DFT results

| Crystal | Space group | System | Functional | Result |
|---|---|---|---|---|
| Nb₄Ba₃O₁₂ | #229 | neutral hydrogen interstitial (Hᵢ), 38-atom cell | PBEsol+DMFT | largest long-lived d-shell local moment in the paramagnetic state 0.170 μ_B; maximum instantaneous local moment of a d shell 1.456 μ_B |
| MoBaF₆(112̄0) slab | #166 | 3.7 Å film | r2SCAN+D3(BJ)-ATM | specific surface energy 0.28 J/m^2 |
| MnFe2Ni3 | Amm2 | - | MEAM (force field) | minimum optical phonon frequency ω_min at the Γ point (imaginary modes negative) 152.4 cm-1 |
| ordered Cd₀.₂₅Zn₀.₇₅O | #4 | arsenic substitutional on oxygen (As_O) (site 1 of 4), 1 in 16 | DSH | calculated HOMO-LUMO gap 1.433 eV; total spin magnetic moment of the cell 1 μ_B; maximum site-projected spin moment 0.337 μ_B |